Simulation summary

Compound & Symmetry & Method & R2SCAN gap with the coupling [eV] \\
\hline
CsBiZnF6 & P-31c & r2SCAN+SOC & 4.43 \\